First-principles data

rhombohedral Sc3Se4 (R-3m, rhombohedral)
functional: DFT (r2SCAN)
atomic volume: 23.6 Å³ per atom

cubic Cu3PtHo4 (Im-3m, cubic)
functional: DFT (r2SCAN)
remark: 4f moments left out
magnetic moment: 0.00 Bohr magnetons per atom

CdIn10S16 (P-4m2), no spin
functional: DFT (r2SCAN)
atomic volume: 23.6 Å³ per atom

orthorhombic RuYB2 (Pnma, orthorhombic)
functional: DFT (r2SCAN)
bulk modulus B_0: 191 GPa

orthorhombic MgSe2O5 (Pbcn, orthorhombic)
functional: DFT (r2SCAN)
remark: without LO-TO splitting
highest Γ-point phonon frequency: 910 cm-1

monoclinic Al2Si2O7 (C2/m, monoclinic)
functional: DFT (r2SCAN)
ΔE_f: -3.08 eV atom⁻¹
observed: Al2Si2O7 (metakaolinite): formation enthalpy = -792.7 kcal/mol (298 K)

zircon-type HfSiO4
functional: r2SCAN with independent particles and HSE06's gap, at long wavelengths
long-wavelength birefringence in the independent-particle approximation: 0.055
index of refraction n(λ → ∞) at the independent-particle level: 1.86

orthorhombic BiSbO5 (P212121, orthorhombic)
functional: DFT (r2SCAN)
ΔE_f: -1.02 eV atom⁻¹